Calculated properties

Crystal	Symmetry	Case	Theory	Result
trigonal Hg2Sc3Hf3SnN5	No. 156	spin polarisation off	DFT (r2SCAN)	density 10.05 g/cm³; cohesive energy 5.77 eV/atom; states at Fermi level 0.251 per eV per atom
monoclinic Ni3IrGe4	No. 6	-	r²SCAN+rVV10	density 9.92 g/cm³; energy above competing phases 7 meV/atom; cohesive energy 5.13 eV/atom; states at Fermi level 0.27 per eV per atom